{"formula": "freestanding (101)-oriented HfO2 thin film 4 cation layers thick, cut from the ferroelectric orthorhombic Pca2_1 phase", "case": "P along [001], double-sided H2O adsorption (3 per face) with 1 H⁺ removed at P+ and re-adsorbed at P−, all per 36 Å² cell", "xc": "r2SCAN+rVV10", "remark": "not checked against measurements", "average bond length of 3-fold coordinated O at the positive polar surface [Å]": 2.08, "average q_Bader of O bound to 3 cations (P+ face) [e]": -1.32, "avg. OH–cation bond length (OH bound to 1 cation, positive polar face) [Å]": 1.99, "average QTAIM charge of OH with 1 cation neighbor at the surface with positive polarization charge [e]": -0.67, "mean bond distance to the cations for 2-coordinate OH on the positively polarised face [Å]": 2.18, "average Bader charge q_B of OH bridging 2 cations on the positively polarised face [e]": -0.69}
{"formula": "freestanding (111)-oriented ZrO2 thin film 8 cation layers thick, cut from the ferroelectric orthorhombic Pca2_1 phase", "case": "polar along c, each face carrying 4 × 2 F in place of 4 O per 46 Å²", "xc": "r2SCAN+rVV10", "remark": "not checked against measurements", "average bond length of 3-fold coordinated O at the positive polar surface [Å]": 2.09, "average q_Bader of O bound to 3 cations (P+ face) [e]": -1.28, "average bond length of 4-fold coordinated O at the positive polar surface [Å]": 2.23, "average q_Bader of O bound to 4 cations (P+ face) [e]": -1.34}
{"formula": "a free-standing (111) film of 3 cation layers cut from monoclinic (P21/c) Hf0.5Zr0.5O2", "case": "Hf and Zr in alternate planes, with 4 H2O taken up on each face per 49 Å² cell", "xc": "r2SCAN+rVV10", "remark": "not checked against measurements; sensitive to the arrangement of H", "average metal–oxygen bond distance for O bonded to 3 cations on the side with the higher vacuum level [Å]": 2.10, "⟨q_Bader⟩ of O bound to 3 cations at the higher-E_vac surface [e]": -1.31, "average metal–oxygen bond distance for O bonded to 4 cations on the side with the higher vacuum level [Å]": 2.19, "⟨q_Bader⟩ of O bound to 4 cations at the higher-E_vac surface [e]": -1.35, "⟨d(OH–cation)⟩ for OH bound to 1 cation (higher-vacuum-level surface) [Å]": 2.11, "atoms-in-molecules (AIM) charge averaged over OH species bonded to 1 cation on the face with the higher-lying vacuum level [e]": -0.69}